{"formula": "BaScO2F", "sg": "P4/mmm", "xc": "r2SCAN meta-GGA", "elastic constant (C11) [GPa]": 252, "elastic constant (C12) [GPa]": 89.4, "elastic constant (C13) [GPa]": 57.7, "elastic constant (C33) [GPa]": 245, "elastic constant (C44) [GPa]": 65.7, "elastic constant (C66) [GPa]": 94.2}
{"formula": "monoclinic Cu3F8", "sg": "P21/c, #14", "xc": "r2SCAN meta-GGA", "elastic constant (C44) [GPa]": 44.2, "elastic constant (C55) [GPa]": 34.5, "elastic constant (C66) [GPa]": 15.3, "elastic constant (C15) [GPa]": -0.2, "elastic constant (C25) [GPa]": -3.6, "elastic constant (C35) [GPa]": 8.9}
{"formula": "rhombohedral Y8GeTe3Se3", "sg": "R-3m, #166", "xc": "r2SCAN+rVV10", "elastic constant (C11) [GPa]": 116, "elastic constant (C12) [GPa]": 35.2, "elastic constant (C13) [GPa]": 48.0, "elastic constant (C33) [GPa]": 99.9, "elastic constant (C44) [GPa]": 51.0, "elastic constant (C14) [GPa]": -18.9}
{"formula": "orthorhombic Ni5Ti", "sg": "Cmmm, #65", "xc": "r2SCAN meta-GGA", "elastic constant (C44) [GPa]": 127, "elastic constant (C55) [GPa]": 131, "elastic constant (C66) [GPa]": 130}